First-principles data

## gas-phase dissociative electron attachment e⁻ + BMe2Et → BMe2 + C2H5⁻
CCSD(T)//ωB97X-D3(BJ) results
remark: not checked against measurements
0 K thermochemical threshold energy: 4.49 eV

## a-In–Ga–Zn–O with cation ratio In:Ga:Zn = 10:1:1, O atom (bonded to 4 In; 3.00 Å from the defect) at interstitial H (charge +1; as a hydroxyl; nearest metals In at 2.6 Å, In at 2.7 Å, In at 2.7 Å, Ga at 2.9 Å and In at 3.0 Å)
HSE06 on r²SCAN geometries results
remark: such values missed their lab check; a learned potential made the glass; the sign means little, as η is near 1
¹⁷O QCC (C_Q): 2.93 MHz

## free-standing (001) slab of monoclinic (P21/c) HfO2 with 6 cation layers, 2×1 cell, bare, doped with 2 N for O and 1 O vacancy per 53 Å² cell, dopants in the middle layers
one-shot HSE06 on r²SCAN+rVV10 orbitals and geometries results
remark: not checked against measurements
N dopant formation energy with NH3 as the source and H2O as the sink: 3.106 eV per N

## polar Pca2₁ HfO2 containing In on 6.25% of cation sites together with compensating O-site vacancies on 1.56% of O sites, (111) film, in-plane biaxial strain -2%, a single quasi-random Hf30In2O63 configuration
GGA-PBEsol results
remark: not checked against measurements
direction-averaged clamped-strain static permittivity: 21.1
clamped out-of-plane dielectric constant of the film (static): 22.6
mean optical dielectric constant: 5.11
static dielectric constant along the long a axis at fixed strain: 18.7
b-axis static k value at fixed strain: 22.5
static relative permittivity ε_r along the polar c-axis at constant strain: 22.1

## Si-CH3-terminated amorphous SiO2 (4.1 groups per nm²), reaction HfCl4 → HfCl3* + Cl* (opening one of the surface's Si-O bonds), 1.45 nm² surface unit cell, gas-phase pressure of 10 Pa
transition-state theory on HSE06-D3(BJ)//r²SCAN+rVV10 results
remark: r2SCAN+rVV10 missed its lab check on sticking probabilities; an unconfirmed saddle; may include the release of crowding strain; one patch of a glass that a learned potential made; the slab may have a lower form; with estimated vibrations
log10(r_net / s⁻¹) per site at 150 °C, competing reactions neglected: -11.7
log10(r_net / s⁻¹) per site at 250 °C, competing reactions neglected: -9.4
log10(r_net / s⁻¹) per site at 350 °C, competing reactions neglected: -7.8
log10(r_net / s⁻¹) per site at 450 °C, competing reactions neglected: -6.7

## Bi(NH2)2⁺ → NH2⁺ + Bi(NH2) (gas phase)
ωB97M-V//ωB97X-D3(BJ) results
remark: not checked against measurements
E_diss at 0 K: 6.50 eV

## the aqueous cleavage of the Si-O bond of Si(CH3)2F-OSiH3 (a cluster model of a low-k organosilicate) by water, 3 further explicit waters, in pure water, associative path
B3LYP-D4/C-PCM results
remark: this method missed its lab check; a lower path may exist
rise in G at 25 °C evaluated between the same two points as the ωB97M-V barrier: 112.0 kJ/mol

## amorphous BN with sp² bonding, one Kr atom, site of lowest insertion energy in one supercell, nearest atom of the unperturbed glass 2.87 Å from its center, tightest contact Kr–N 3.05 Å, thermal motion neglected
r²SCAN+rVV10 results
remark: the glass is a bond-switching model
Bader atomic charge Q(Kr): 0.00 e
maximum host-atom displacement: 0.18 Å
strain energy stored in the glass: 0.08 eV